HfMgSb2Ti2 in I4mm, same cell size and shape as HfMgTi2Bi2
functional: r2SCAN meta-GGA
remark: doubtful: the average over energy may be far from the value at the Fermi level itself, and can even change the other way
density of states within about 0.2 eV of the Fermi level: 0.777 states/eV per atom

TaV6Zr in Amm2, same cell size and shape as ZrTaNb6
functional: r2SCAN+SOC
remark: doubtful: a control may not isolate what it is meant to, or may not be quite as described
density of states within about 0.2 eV of the Fermi level: 1.392 states/eV per atom

YPd2Zn3 in P6/mmm, on the lattice of YPd2Al3
functional: WC
density of states within about 0.2 eV of the Fermi level: 0.587 states/eV per atom

AuInSb4Sn4 in P2, -1.5% axial strain in the [001] direction
functional: OFR2
remark: doubtful
density of states within about 0.2 eV of the Fermi level: 0.494 states/eV per atom